Calculated properties

compound, system, method, remark, result
am-InGaZnO4, "In atom (bonded to 6 O; 3.98 Å from the defect) at an O vacancy holding one H (charge -1; as H on metal; the missing O was bonded to 2 Ga and 1 Zn; nearest metals Ga at 1.9 Å, Zn at 2.1 Å, Ga at 2.7 Å, Ga at 3.1 Å and Zn at 3.4 Å)", r2SCAN, "such values missed their lab check, which had only other elements; a learned potential made the glass; it may ionize in a larger cell; metals trap two of the electrons, and in HSE06 such forms are almost never as stable as charge +1", C_Q(¹¹⁵In) 155 MHz; η_Q 0.52
a-InGaZnO (In:Ga:Zn = 3:1:1), "In atom (bonded to 5 O at 2.07 to 2.20 Å), defect-free, melt-quenched sample 1", LAK on r2SCAN geometries, "such values missed their lab check, which had only other elements; a learned potential made the glass", C_Q(¹¹⁵In) 198 MHz
a-InGaZnO (In:Ga:Zn = 2:1:1), "In atom (bonded to 5 O at 2.05 to 2.26 Å), defect-free, melt-quenched sample 6", HSE06 on r2SCAN geometries, "such values missed their lab check, which had only other elements; a learned potential made the glass", C_Q(¹¹⁵In) -156 MHz
a-InGaZnO (In:Ga:Zn = 10:1:1), "In atom (bonded to 5 O at 2.10 to 2.18 Å) (the highest in coupling of 3 such), defect-free, melt-quenched sample 2", r2SCAN, "such values missed their lab check, which had only other elements; a learned potential made the glass", C_Q(¹¹⁵In) 183 MHz; η_Q 0.86
am-In2O3, "In atom (bonded to 6 O at 2.14 to 2.32 Å), defect-free, melt-quenched sample 2", r2SCAN with semicore states, "such values missed their lab check, which had only other elements; a learned potential made the glass; the sign means little, as η is near 1", C_Q(¹¹⁵In) -130 MHz
In-Ga-O in the amorphous phase (In:Ga at. ratio 1:2), "In atom (bonded to 5 O; 3.72 Å from the defect) at interstitial H (charge +1; as a hydroxyl; nearest metals Ga at 2.3 Å, In at 2.5 Å, Ga at 2.7 Å, Ga at 2.8 Å and In at 3.1 Å)", r2SCAN, "such values missed their lab check, which had only other elements; a learned potential made the glass", C_Q(¹¹⁵In) 353 MHz; η_Q 0.79
amorphous In-Ga-Zn oxide (In:Ga:Zn = 3:1:2), "In atom (bonded to 6 O; 3.87 Å from the defect) at interstitial H (charge +1; as a hydroxyl; nearest metals Zn at 2.3 Å, Ga at 2.4 Å, Zn at 2.7 Å, In at 2.8 Å and Ga at 2.9 Å)", HSE06 on r2SCAN geometries, "such values missed their lab check, which had only other elements; a learned potential made the glass", C_Q(¹¹⁵In) -235 MHz
In-Ga-O in the amorphous phase (In:Ga at. ratio 3:1), "In atom (neighbours O at 2.19, 2.21, 2.21, 2.22 and 2.23 Å; H at 1.78 Å; nearest metal In at 3.11 Å; 1.78 Å from the defect) at an O vacancy holding one H (charge -1; as H on metal; the missing O was bonded to 3 In and 1 Ga; nearest metals Ga at 1.3 Å, In at 1.7 Å, In at 2.6 Å, In at 2.6 Å and In at 3.7 Å)", r2SCAN, "such values missed their lab check, which had only other elements; a learned potential made the glass; metals trap two of the electrons, and in HSE06 such forms are almost never as stable as charge +1", C_Q(¹¹⁵In) -266 MHz; η_Q 0.34
amorphous In-Ga-Zn oxide (In:Ga:Zn = 2:2:1), "In atom (bonded to 6 O at 2.07 to 2.31 Å), defect-free, quenched sample 2", LAK on r2SCAN geometries, "such values missed their lab check, which had only other elements; a learned potential made the glass", C_Q(¹¹⁵In) 152 MHz
amorphous In-Ga-Zn oxide (In:Ga:Zn = 1:1:2), "In atom (bonded to 5 O and 1 H; to 5 O without the defect; 2.06 Å from the defect) at an O vacancy holding one H (charge -1; as H on metal; the missing O was bonded to 1 In, 1 Ga and 2 Zn; nearest metals Zn at 2.0 Å, Ga at 2.0 Å, In at 2.1 Å, Zn at 2.3 Å and Zn at 3.4 Å)", LAK on r2SCAN geometries, "such values missed their lab check, which had only other elements; a learned potential made the glass; it may ionize in a larger cell; metals trap two of the electrons, and in HSE06 such forms are almost never as stable as charge +1", C_Q(¹¹⁵In) -207 MHz
In-Zn-O in the amorphous phase (In:Zn at. ratio 1:5), "In atom (with a share of the trapped electrons; neighbours O at 2.13, 2.14, 2.17 and 2.20 Å; nearest metal Zn at 2.68 Å; 2.29 Å from the defect) at an O vacancy (charge 0; the missing O was bonded to 1 In and 4 Zn; nearest metals Zn at 1.7 Å, Zn at 1.7 Å, In at 2.3 Å, Zn at 2.3 Å and Zn at 2.4 Å)", HSE06 on r2SCAN geometries, "such values missed their lab check, which had only other elements; a learned potential made the glass; it may ionize in a larger cell", C_Q(¹¹⁵In) 138 MHz; η_Q 0.82
a-InGaZnO (In:Ga:Zn = 4:2:3), "In atom (bonded to 6 O; 3.64 Å from the defect) at interstitial H (charge -1; as H on metal; nearest metals In at 1.8 Å, In at 2.0 Å, Ga at 2.8 Å, Zn at 3.3 Å and Zn at 3.4 Å)", r2SCAN, "such values missed their lab check, which had only other elements; a learned potential made the glass; usually not the lowest form at this charge; includes a lasting rearrangement of the glass; the sign means little, as η is near 1", C_Q(¹¹⁵In) 135 MHz; η_Q 0.96